Calculated properties

The band of the skeletal bend at C bonded to O and Ru (mixed with the skeletal bend at Ru bonded to two C and three O; torsion of OH bonded to Si; the lower in wavenumber of 2 such; one mode per cell) at the reacting site after the step O-Ru(C5H5)(CO)2* + H2O → O-Ru(OH)(CO)2* + CpH (earlier: RuCpEt(CO)2 binds at O-H and loses Et as C2H6) on hydroxylated α-cristobalite SiO2(101) (single silanols, 4.9 OH/nm²) (1.6 nm² cell) was studied in rev-vdW-DF2 (remark: such values missed their lab check in r2SCAN+rVV10; the product may have lower forms; less sure, as it couples to atoms that were held), where its harmonic wavenumber equals 468 cm-1. The band of the Si-H stretch of SiH bonded to three Si (the 3rd highest in wavenumber of 3 such; one mode per cell) at the reacting site after the step Si-H* + Ir(acac)3 → Si-Ir(acac)2* + Hacac on Si(100)-(2×1), with one H on each dimer atom (1.2 nm² cell) was studied in PBEsol (remark: the product may have lower forms), where its harmonic wavenumber equals 2072 cm-1.